Computed values

- YNbO₄ (space group P2/c): DFT (PBE) mean distance from Nb to its 4 nearest neighbours 1.922 Å
- ordered YTa₀.₅Nb₀.₅O₄ (space group P2): DFT (PBEsol) mean distance from Nb to its 4 nearest neighbours 1.915 Å, mean distance from Ta to its 4 nearest neighbours 1.927 Å
- LaYTaNbO₈ (space group C2): DFT (PBEsol) mean distance from Nb to its 4 nearest neighbours 1.888 Å, mean distance from Ta to its 4 nearest neighbours 1.909 Å